Simulation summary

Compound & Symmetry & Case & Method & Remark & Defect formation energy [eV] \\
\hline
TaMoSe4 & P-6m2 & neutral Mo vacancy, 24-atom cell, from the pure elements & PBE+D3(BJ) & - & 5.06 \\
AlGaInSb3 & P3m1, No. 156 & neutral In on the Al site, 24-atom cell, from the pure elements & PBE & - & 0.10 \\
HfSe2SnTe2 & Pm, No. 6 & neutral Se vacancy (next to 1 Hf and 2 Sn), 24-atom cell, from the pure elements & SevenNet-0 (machine-learned potential) & doubtful: it includes the strain energy of another functional's geometry & 1.29 \\
InN5Sc2Y2 & C2/m, No. 12 & neutral N vacancy (next to 1 In, 3 Sc and 2 Y), 30-atom cell, from the pure elements & PET-OMat-S (machine-learned potential) & - & 2.79 \\
Al5NiPt2Ru2 & P4mm, No. 99 & neutral Pt vacancy (next to 8 Al, 5 Pt and 1 Ru), 40-atom cell, from the pure elements & PBEsol & doubtful: it includes the strain energy of another functional's geometry & 1.98 \\
Al2AsP & R3m, No. 160 & neutral As on the Al site (next to 1 As and 3 P), 28-atom cell, from the pure elements & SevenNet-0 (machine-learned potential) & - & 1.68 \\
α-lithium aluminate & - & neutral O vacancy, 28-atom cell, from the pure elements & MACE-MPA-0 (machine-learned potential) & - & 8.03 \\
AlInN2 & P3m1, No. 156 & neutral Al vacancy, 36-atom cell, from the pure elements & r2SCAN & - & 8.72 \\
C5Nb2Ta3 & C2/m, No. 12 & neutral Ta on the Nb site, 30-atom cell, from the pure elements & MACE-MPA-0 (machine-learned potential) & - & -0.17 \\
InNb3 & Pm-3n, No. 223 & neutral B interstitial defect, 32-atom cell, In-rich & PET-OMAD-S (machine-learned potential) & - & 1.42 \\
Mg2O4Zr & Imma, No. 74 & neutral Zr vacancy, 28-atom cell, from the pure elements & PBEsol & - & 15.87 \\
S2SeTeW2 & P3m1, No. 156 & neutral Se on the Te site, 24-atom cell, from the pure elements & optB88-vdW & doubtful: it includes the strain energy of another functional's geometry & -1.28 \\